First-principles data

PBEsol ΔSCF on r2SCAN+rVV10 geometries predicts that an I atom (bonded to Si; accepting an H bond from O) of intact adsorbed SiH2I2 on amorphous Al2O3 with 7.2 OH groups/nm² (coverage 0.90 per nm²) (remark: not checked against measurements; one small patch, and a learned potential made the glass; the surface is metastable, as it has a lower form; partly dissociated, with a bond stretched by over 18%; a bond of the surface opens) has an I 3d5/2 binding energy minus that of I bonded to Si in gaseous SiH2I2 of -1.22 eV.